First-principles data

Within r²SCAN+rVV10, the (0 1 0) surface of TiLu2MgO6 (P21/c) (d_slab = 11.1 Å) is found to have a γ_surf of 1.72 J/m2.

Within OFR2, AgTeSe4 (P2/c) is found to have a mean density of states in a window of roughly ±0.4 eV centred on EF of 0.446 states/eV per atom.